Computed values

HSE06 run on Sn5As4P (space group I4/mmm), (110) surface, slab thickness = 11.3 Å (remark: doubtful) finished: work function = 4.56 eV
r2SCAN run on CuYSi (space group P-6m2), (11-20) surface, slab thickness = 16.3 Å finished: work function = 3.97 eV
HSE06 run on Ga6CuPd5 (space group Cmmm), (010) surface, slab thickness = 19.5 Å finished: work function = 4.73 eV
r2SCAN run on Sc4Co (space group I4/m), (101) surface, 5.9 Å film finished: work function = 3.24 eV
HSE06 run on PdSrSb (space group P63/mmc), (11-20) surface, slab thickness = 4.5 Å finished: work function = 4.16 eV
HSE06 run on Mg3Ba (space group Fm-3m), (110) surface, slab thickness = 22.0 Å finished: work function = 2.55 eV
PBEsol run on RhLaGe, thin (11-20)-oriented layer, film thickness ~8 Å, plane indexed on the ordered lattice, Si replacing the outermost Ge atoms finished: work function = 3.87 eV
PBEsol+SOC run on Fe3As (space group P63/mmc), (10-10) surface, slab thickness = 13.0 Å finished: work function = 4.61 eV
PBEsol run on Sc5Si2Te2, thin (001)-oriented layer, film thickness ~11 Å, plane indexed on the ordered lattice, Y replacing the outermost Sc atoms finished: work function = 2.69 eV
LDA run on Y5GeTe4 (space group I4/m), (001) surface, slab thickness = 12.0 Å finished: work function = 3.47 eV
PBEsol run on VK2Br6, thin (111)-oriented layer, film thickness ~12 Å, plane indexed on the ordered lattice, Cs replacing the outermost K atoms finished: work function = 5.12 eV
HSE06 run on Sn2FeY6 (space group P-62m), (10-10) surface, slab thickness = 13.9 Å (remark: doubtful) finished: work function = 3.10 eV
HSE06 run on PdGeSe4, neutral Pd vacancy defect (Vac_Pd) in a sheet, 36 atoms/cell finished: work function = 6.06 eV
HSE06 run on kotulskite (PdTe) (space group P63/mmc), (10-10) surface, 3.6 Å film finished: work function = 4.91 eV
LDA run on In2Ga2S3Se, Ge substituting for Ga (next to 1 In and 3 S) in a sheet, 12.5% Ge (remark: doubtful) finished: work function = 5.01 eV
HSE06 run on IrBa2O6 (space group Fm-3m), (111) surface, slab thickness = 14.0 Å finished: work function = 4.84 eV
TASK run on Zn5Pd (space group Amm2), (110) surface, slab thickness = 7.0 Å finished: work function = 4.30 eV
OFR2 run on Pt3Pd2Zn4 (space group P-3m1), (11-20) surface, 6.4 Å film finished: work function = 4.91 eV
HSE06 run on PdMnP (space group P4/nmm), (100) surface, slab thickness = 7.3 Å finished: work function = 4.45 eV
r2SCAN run on AgW6 (space group R-3), (10-10) surface, slab thickness = 6.9 Å finished: work function = 4.63 eV
PBEsol run on Ba2PtAl2 (space group R-3m), (11-20) surface, 4.3 Å film finished: work function = 2.50 eV
r2SCAN run on AlAg (space group C2/m), (100) surface, slab thickness = 8.2 Å finished: work function = 4.41 eV
PBEsol run on NbWS2Te2, Cl substituting for S (next to 2 Nb and 1 W) in a sheet, 1 in 12 (remark: doubtful: the cells may differ in a second way, such as a distortion that only some of them made, so their differences needn't come from the stated change) finished: work function = 4.87 eV
PBEsol run on PtLi2O3 (space group C2/m), (010) surface, slab thickness = 13.5 Å finished: work function = 5.24 eV